First-principles data

We ran HISS on a Ga dangling bond (backed by three N) with added SH near the interface of SiO2 on the polar faces of GaN (0.6 Å into the GaN from interface 1, the Ga face, (0001), of GaN against SiO2) (remark: one site in one model; the site was built around H, so may be tight; a lower structure may be missing; the passivant also bonds to other atoms; a nearby site is lower; a lower state of another sort isn't counted; its depth differs with its charge; not checked against measurements) and found that its passivation reaction energy (negative if exothermic) exchanging atoms with orthorhombic S8 and H2 molecules (Fermi level at mid-gap of GaN) is -0.34 eV and its passivation reaction energy (negative if exothermic) from H$_{2}$S, releasing 1/2 H$_{2}$, Fermi level at mid-gap of GaN is 0.15 eV.